Co5Al7 [Amm2], +4.5% shear deformation between [100] and [010] / DFT (PBEsol) / magnetic moment per atom: 0.1 μ_B/atom
Zr7C3N4 [R-3m] / DFT (r2SCAN) / DOS within ~0.4 eV of EF: 0.259 states/eV per atom
α-Y2Si2O7 [P-1], -1% uniaxial strain along [001] / DFT (PBEsol) / calculated band gap: 4.7 eV
MgLi2SiS4 [Aem2] / B3LYP (remark: doubtful: it includes the strain energy of another functional's geometry) / energy relative to the ordered I-42m structure: 157.4 meV per atom
SnSi5 [P-3m1] / WC / cell volume per atom: 22 Å3/atom
Si3C2Sn [P3m1], biaxially strained by -0.75% in the (0001) plane / DFT (PBEsol) / cell volume per atom: 15 Å3/atom
Si2Ge3 [R3m], P = 3 GPa / GFN1-xTB (tight binding) / cell volume per atom: 23 Å3/atom
Y4Sb3S [Pmm2], biaxially strained by +1% in the (100) plane / DFT (r2SCAN) / DOS within ~0.2 eV of EF: 0.348 states/eV per atom / E_strained − E_unstrained: 2.286 meV per atom / avg. in-plane stress (+ = tension): 1.292 GPa